Simulation summary

| Compound | Space group | Functional | Volume [Å³/atom] |
|---|---|---|---|
| hexagonal WTiC$_2$ | P$\bar{6}$, hexagonal | DFT-PBEsol | 11.0 |